Simulation summary

initially bare W(110), after adsorbing 3.5 S per nm², 0.85 nm² cell; r²SCAN+rVV10 (remark: from a provisional projection); mean ICOHP of the intact back bonds to W before the modification (surface W bonded to 1 S of the added atoms) -2.60 eV; mean ICOHP of the intact back bonds to W after the modification (surface W bonded to 1 S of the added atoms) -2.46 eV